{"compound": "Br in bcc Mo at the Σ = 3 symmetric tilt boundary, GB plane (111), rotation axis [1-10]", "system": "1 solute atom per 0.69 nm²", "method": "DFT (PBEsol)", "remark": "the same calculation in r2SCAN missed its lab check", "solute binding energy at the most stable site relative to a substitutional site in bulk Mo, negative if bound [eV]": -0.94}
{"compound": "thermal ALD of CuAl2 on Al/Cu-terminated θ-CuAl2(101) from Cu(hfac)(cod), then AlH3(N(CH3)3)", "system": "doses: 10 Pa for 2 s then 100 Pa for 10 s, with 5 s purges, cod: 1,5-cyclooctadiene, hfac: hexafluoroacetylacetonate", "method": "a mean-field microkinetic model on r²SCAN+rVV10//rev-vdW-DF2 (worse than guessing on published processes)", "remark": "this model missed its lab check; the precursor already loosens a ligand as it lands; the model has no sink for the precursor's carbon, so any that stays limits growth; some by-products' volatility is assumed; saturation is unsure, as dense layers rebuild the surface; the cycles deposit an excess of the co-reactant's metal, with solid Al2O3 favoured; the co-reactant alone keeps depositing its own metal; not yet steady", "net areal density of Al atoms added per cycle at 400 °C [atoms/nm²]": 1e+07, "net areal density of Cu atoms added per cycle at 400 °C [atoms/nm²]": 0.014}
{"compound": "rutile TiO2", "space_group": "P42/mnm, #136", "system": "substitutional Hg impurity at the Ti site, total spin moment of 0 μB in the 0 charge state and 1 μB in the -1 charge state, with a metastable structure in the 0 charge state", "method": "DD-r²SCAN", "remark": "one charge is never the lowest (negative U); depends on the cell's size", "total mass-weighted distortion ΔQ (0/-1) [amu^½ Å]": 1.51, "maximum displacement of any atom between the q = 0 and q = -1 geometries [Å]": 0.13}
{"compound": "bare C54-TiSi2(001)", "system": "surface Ti atom (bonded to 7 Si, and to O of the adsorbate; 0.1 Å below the adsorbate-free surface's top heavy atom; one of 2 alike) beside reacted SO2 (split into 2 × O (on Si and Ti) and S (on Si and Ti)), coverage 0.64 per nm²", "method": "RPBE ΔSCF on r²SCAN+rVV10 geometries", "remark": "its lab check passed, but had no case like this; the thin slab distorts; the surface is metastable, as it has a lower form; its calibration, in a metal, may not carry over; other products may be lower", "BE(Ti 2p3/2) relative to the Fermi edge with single-line experimental calibration [eV]": 453.85}
{"compound": "Zr solute at the (10-13)[1-210] symmetrical tilt grain boundary in hcp Ru", "system": "1 solute atom per 0.67 nm²", "method": "r2SCAN meta-GGA", "remark": "only its sign was checked against measurements; the host has moments that may be an artifact", "Rice-Wang strengthening energy per solute atom (positive = strengthening, negative = embrittling), solute in its most stable site on either fracture surface [eV]": -0.66, "work of separation with solute minus that without, per area (solute at the most stable site of either fracture surface) [J/m2]": -0.16}
{"compound": "pre-reaction adduct of Ru(CO)3 and N2O on the gas-phase oxygen-transfer pathway to RuO(CO)3 + N2", "system": "spin-zero state", "method": "PBE0-D3(BJ)//ωB97X-D3(BJ)", "remark": "not checked against measurements", "enthalpy relative to the separated reactants at 298 K [kJ mol⁻¹]": -87.8}
{"compound": "bare (111)-oriented gold surface", "system": "ordered monolayer of the carboxylic acid C12H25NO2 (R-COOH → RCOO* + ½ H2, R = 11-aminoundecyl), 3.92 × 10¹⁴ molecules/cm², 2 per cell", "method": "optB88-vdW on rev-vdW-DF2 geometries", "remark": "not checked against measurements; without the herringbone reconstruction", "average reaction energy per adsorbate (uncoated surface and gas as reference, negative = favourable) [eV]": -1.16}
{"compound": "bare Pd(111)", "system": "Cl atom (bonded to 3 Pd of the surface; one of 2 alike) of reacted Cl2 (split into 2 × Cl (on Pd)), coverage 0.95 per nm²", "method": "r²SCAN ΔSCF on r²SCAN+rVV10 geometries", "remark": "other products may be lower", "BE(Cl 2p3/2) relative to the Fermi edge with single-line experimental calibration [eV]": 198.01}